ordered PdGe0.25Si0.75 (Pm, no. 6) (-3% biaxial strain in the (010) plane) was studied in RPBE, where its DOS near EF (about ±0.2 eV) equals 0.227 states/eV per atom.
niobium phosphide (I41md, no. 109) (-1% biaxial strain in the (001) plane) was studied in MACE-MPA-0 (machine-learned potential), where its lowest zone-centre optic mode frequency (negative when imaginary) equals 143.9 cm^-1.